Calculated properties

r2SCAN predicts that the 119Sn Mössbauer effect in SnCuCoHf in F4̄3m has an isomer shift (IS) at the Sn site relative to CaSnO₃ or SnO₂ of 1.16 mm/s, a quadrupole splitting (QS) at the Sn site of -0.06 mm/s, a zz component of the Sn electric-field-gradient tensor in its principal axis system of 0.70 ×10²¹ V/m² and a (Vxx − Vyy)/Vzz at the Sn site of 0.00.

r2SCAN predicts that SnNi₂Zr₂ in P4₂/mnm has an unscreened Drude ħω_p of 2.44 eV, a minimum Drude plasma frequency over polarization directions of 2.20 eV, an energy of the lowest plasmon mode of 16.32 eV, a solar absorptance αs (opaque) of 43 %, a fraction of daylight transmitted by a 10-nm-thick film of 19 % and a width of the photon-energy range with hyperbolic dispersion of 0.00 eV.

r2SCAN predicts that CuSrF₄ in I4₁/a has a 16 component of the elastic stiffness tensor in Voigt notation of 13.8 GPa.

r2SCAN+rVV10 predicts that Pd₃La₃Sb₄ in I4̄3d (remark: metallic, and in good metals electrons carry most of the heat) has a Pugh's ratio B/G of 3.55, a longitudinal sound velocity of 3.65 km/s, a sound velocity vT (shear mode) of 1.65 km/s, an average speed of sound of 1.86 km/s, a Debye temperature TD of 190 K and a κL,min of 0.45 W/(m·K).